r2SCAN+rVV10 run on hydroxylated wurtzite ZnO(0001), with 5.6 bridging OH per nm², surface O atom (bonded to Zn, and to Sn of the adsorbate; 0.5 Å above the adsorbate-free surface's top heavy atom) beside the adsorbed product of the step O-H* + SnBr4 → O-SnBr3* + HBr, coverage 0.92 per nm² (remark: the slab has an unscreened polarization field; the product may have lower forms) finished: bond length O-Zn = 1.92 Å, bond length O-Sn (to the adsorbate) = 1.90 Å